Calculated properties

* low-density a-InGaZnO4 model with ρ = 5.53 g·cm⁻³, Zn atom (bonded to 4 O; 3.32 Å from the defect) at an O vacancy (charge 0; the missing O was bonded to 1 In and 2 Ga; nearest metals Ga at 1.5 Å, In at 1.7 Å, Ga at 2.5 Å, Zn at 3.3 Å and In at 3.4 Å): r2SCAN (remark: such values missed their lab check; a learned potential made the glass) ⁶⁷Zn NQCC (C_Q) 20.7 MHz, electric field gradient asymmetry parameter 0.53